Simulation summary

## TaV$_{2}$ Laves phase (Fd$\bar{3}$m)
PBEsol results
density: 10.65 g/cm³
mean distance to the nearest neighbour: 2.642 Å
lattice constant a: 7.065 Å
mean distance from the Ta site to its 16 nearest neighbours: 2.962 Å
experiment: a = 7.16 Å (MgCu2 type, neutron diffraction)

## TeZn, (001) biaxial strain, ε = +1.2%
PBE results
density: 5.371 g/cm³
mean distance to the nearest neighbour: 2.686 Å
shortest distance from Zn to its first shell of neighbours: 2.686 Å
longest distance from Zn to its first shell of neighbours: 2.686 Å
strain normal to the (001) plane: -1.290 %
experiment: unstrained TeZn (zincblende, F-43m): density 5.64 g/cm³

## AgSbO2 (C2/m)
PBEsol results
density: 6.488 g/cm³
mean distance to the nearest neighbour: 2.057 Å
lattice constant a: 12.18 Å
lattice constant b: 3.274 Å
lattice constant c: 6.744 Å
β of the conventional cell: 94.82 °

## CuO$_{6}$Sn$_{2}$Zn (R3)
PBE results
density: 6.476 g/cm³
mean distance to the nearest neighbour: 2.065 Å
lattice constant a: 5.371 Å
lattice constant c: 14.24 Å
mean distance from the Cu site to its 6 nearest neighbours: 2.158 Å

## CsInTi2O6 (P4/mmm)
PBE results
density: 5.819 g/cm³
mean distance to the nearest neighbour: 2.109 Å
lattice constant a: 4.043 Å
lattice constant c: 7.673 Å
mean distance from the Ti site to its 6 nearest neighbours: 1.998 Å

## AgNa$_{5}$Te$_{3}$ (P$\bar{6}$2m)
PBEsol results
density: 3.459 g/cm³
mean distance to the nearest neighbour: 2.915 Å
lattice constant a: 8.616 Å
lattice constant c: 4.522 Å
mean distance from the Na site to its first shell of neighbours: 3.217 Å

## CHfSiV (R3m)
r2SCAN results
density: 8.214 g/cm³
mean distance to the nearest neighbour: 2.251 Å
lattice constant a: 3.130 Å
lattice constant c: 19.27 Å
mean distance from the Hf site to its 3 nearest neighbours: 2.232 Å

## cubic KNbO$_{3}$, (001) biaxial strain, ε = +3%
PBE results
density: 4.365 g/cm³
mean distance to the nearest neighbour: 2.201 Å
shortest distance from O to its first shell of neighbours: 1.991 Å
longest distance from O to its first shell of neighbours: 2.073 Å
strain normal to the (001) plane: -1.068 %
experiment: unstrained KNbO3 (cubic perovskite, Pm-3m): density 4.634 g/cm³ (calculated from crystal structure)